First-principles data

Q: What does HSE06 hybrid DFT give for Al-site Nb (Nb_{Al}) in corundum (Al2O3) (charge -1, spin 3/2, about C3 symmetry, nucleus: Al with 6 O at 1.84 to 2.01 Å, 3.52 Å from the atom with the most spin, mean of 3 alike) (remark: the isotropic part lacks core polarization)?
A: The principal ²⁷Al hyperfine value (smallest in size) is 6.53 MHz, the principal ²⁷Al hyperfine value (middle in size) is 6.63 MHz and the principal ²⁷Al hyperfine value (largest in size) is 8.58 MHz.

Task: estimate the HSE06 hybrid DFT result for a vacancy–Ge defect pair (Vac_{N}–Ge_{Al}) in AlN (charge -3, spin 1/2, about Cs symmetry, nucleus: Al with 4 N at 1.83 to 2.02 Å, 2.77 Å from the atom with the most spin) (remark: the isotropic part lacks core polarization).
Answer: principal ²⁷Al hyperfine value (smallest in size) -5.12 MHz, principal ²⁷Al hyperfine value (middle in size) -5.50 MHz and principal ²⁷Al hyperfine value (largest in size) -5.54 MHz